r²SCAN run on yttrium carbodiimide [C2/m] finished: average linear coefficient of thermal expansion (CTE) at 100 K = 3.6 10⁻⁶/K, average linear coefficient of thermal expansion (CTE) at 200 K = 7.1 10⁻⁶/K, average linear coefficient of thermal expansion (CTE) at room temperature = 8.4 10⁻⁶/K, average linear coefficient of thermal expansion (CTE) at 400 K = 8.9 10⁻⁶/K, average linear coefficient of thermal expansion (CTE) at 500 K = 9.2 10⁻⁶/K, average linear coefficient of thermal expansion (CTE) at 700 K = 9.5 10⁻⁶/K
r2SCAN+rVV10 run on ordered W₀.₂₅Mo₀.₇₅Se₂ [P6̄m2] finished: average linear coefficient of thermal expansion (CTE) at 100 K = 5.5 10⁻⁶/K, average linear coefficient of thermal expansion (CTE) at 200 K = 7.4 10⁻⁶/K, average linear coefficient of thermal expansion (CTE) at room temperature = 7.9 10⁻⁶/K, average linear coefficient of thermal expansion (CTE) at 400 K = 8.1 10⁻⁶/K, average linear coefficient of thermal expansion (CTE) at 500 K = 8.2 10⁻⁶/K, average linear coefficient of thermal expansion (CTE) at 700 K = 8.3 10⁻⁶/K